| Compound | System | Method | Remark | Band position (harmonic approximation) [cm⁻¹] |
|---|---|---|---|---|
| α-cristobalite SiO2(101) surface with 4.9 single silanol groups per nm² | gain peak (mostly the umbrella of CH3 bonded to C) in the infrared difference spectrum (after less before, reacting groups only, field normal to the surface, 20 cm-1 line width) of the step O-SiMe3* + SiH2(NEt2)2 → O-SiH2(NEt2)* + SiMe3(NEt2) (earlier: SiMe3(NMe2) binds at O-H and loses NMe2 as HNMe2), 1.6 nm² cell | r2SCAN+rVV10 | such values missed their lab check in r2SCAN+rVV10; the product may have lower forms | 1400 |